Simulation summary

| formula | symmetry | functional | result |
|---|---|---|---|
| In$_{2}$Al$_{4}$N$_{3}$As$_{3}$ | P3m1 | PBEsol | elastic constant C$_{33}$ 187.4 GPa; elastic constant C$_{44}$ 26.74 GPa; Hill-averaged Poisson ratio 0.340; aggregate compressional wave velocity V$_{P}$ 5.382 km/s; aggregate shear-wave velocity V$_{S}$ 2.650 km/s; θ$_{D}$^el 340.2 K |
| Y$_{2}$ScAg$_{3}$ | P4/mmm | PBEsol | elastic constant C$_{33}$ 111.4 GPa; elastic constant C$_{44}$ 39.78 GPa; orientationally averaged unscreened plasma frequency 4.616 eV; ab-plane unscreened plasma frequency 4.787 eV; bare c-axis plasma frequency ω$_{p}$,c 4.254 eV; orientation-averaged ρλ product 12.47 10⁻¹⁶ Ω m² |
| ScAg$_{2}$Zn$_{3}$ | P6/mmm | PBEsol | elastic constant C$_{33}$ 211.4 GPa; elastic constant C$_{44}$ 40.62 GPa; orientationally averaged unscreened plasma frequency 4.693 eV; ab-plane unscreened plasma frequency 4.038 eV; bare c-axis plasma frequency ω$_{p}$,c 5.784 eV; orientation-averaged ρλ product 13.95 10⁻¹⁶ Ω m² |
| LaIrSiN | P4/nmm | PBEsol | elastic constant C$_{33}$ 353.1 GPa; elastic constant C$_{44}$ 83.11 GPa; Hill-averaged Poisson ratio 0.279; aggregate compressional wave velocity V$_{P}$ 5.573 km/s; aggregate shear-wave velocity V$_{S}$ 3.083 km/s; θ$_{D}$^el 403.6 K |
| RbNaMg2As2 | P4mm | SG4 | elastic constant C$_{33}$ 23.81 GPa; elastic constant C$_{44}$ 9.38 GPa; Hill-averaged Poisson ratio 0.240; aggregate compressional wave velocity V$_{P}$ 3.654 km/s; aggregate shear-wave velocity V$_{S}$ 2.136 km/s; θ$_{D}$^el 236.7 K |
| BaSrCa$_{2}$Pt | P4/mmm | PBEsol | elastic constant C$_{33}$ 56.46 GPa; elastic constant C$_{44}$ 9.99 GPa; orientationally averaged unscreened plasma frequency 2.741 eV; ab-plane unscreened plasma frequency 2.827 eV; bare c-axis plasma frequency ω$_{p}$,c 2.561 eV; orientation-averaged ρλ product 26.64 10⁻¹⁶ Ω m² |
| HfTiCu$_{4}$In$_{2}$ | P4/mmm | PBEsol | elastic constant C$_{33}$ 170.6 GPa; elastic constant C$_{44}$ 88.41 GPa; Hill-averaged Poisson ratio 0.325; aggregate compressional wave velocity V$_{P}$ 4.651 km/s; aggregate shear-wave velocity V$_{S}$ 2.369 km/s; θ$_{D}$^el 319.1 K |
| GeIn2Te4 | R-3m | LDA | elastic constant C$_{33}$ 36.74 GPa; elastic constant C$_{44}$ 11.36 GPa; Hill-averaged Poisson ratio 0.319 |